KBa2NbO4(O2) in Pnma by HSE -> calculated band gap 3.90 eV